Computed values

Compound & Case & Theory & Remark & Result \\
\hline
bare molybdenum(110) & reaction Ta(NMe2)5 → TaC8H24N4* + C2H6N* (Ta(NMe2)5 = pentakis(dimethylamido)tantalum), 1.12 nm² supercell & RPBE//r²SCAN+rVV10 & not checked against measurements & ΔE_rxn (separated reactants → adsorbed products, surface annealed) 0.54 eV \\
reaction Al(Me-amd)(CH3)* → Al(Me-amd)* + CH3* on Ru(10-15) & Me-amd: N,N'-dimethylacetamidinate & rev-vdW-DF2 & this method puts whole depositions too far uphill & ΔE of reaction with adsorbates at infinite separation -0.48 eV \\
methyl-functionalized amorphous SiO2 (model of SiOCH) with 2.8 Si-CH3/nm² and 1.4 OH/nm² & reaction O-H* + AlHMe2 → O-AlMe2* + H2 (AlHMe2 = hydridodimethylaluminium), 1.45 nm² supercell & optB88-vdW//r²SCAN+rVV10 & not checked against measurements; one patch of a glass that a learned potential made; the slab may have a lower form & ΔE_rxn (separated reactants → adsorbed products) -2.09 eV; ΔE_rxn (separated reactants → separated products) -2.01 eV; desorption energy of the gaseous by-product 0.07 eV \\
the reaction SiH* → H* + Si* on Si-terminated NbSi2(10-12) & - & RPBE//rev-vdW-DF2 & not checked against measurements & ΔE of reaction with adsorbates at infinite separation 0.01 eV \\
elementary step NHN* + * → N2* + H* on Ir(111) & - & r²SCAN+rVV10//rev-vdW-DF2 & not checked against measurements & ΔE of reaction with adsorbates at infinite separation -1.08 eV \\
reaction of adsorbed NH3 with adsorbed O to give adsorbed NH2 and OH on the Si-terminated hexagonal MoSi2(10-11) surface & - & r²SCAN+rVV10//rev-vdW-DF2 & not checked against measurements & ΔE of reaction with adsorbates at infinite separation -0.55 eV \\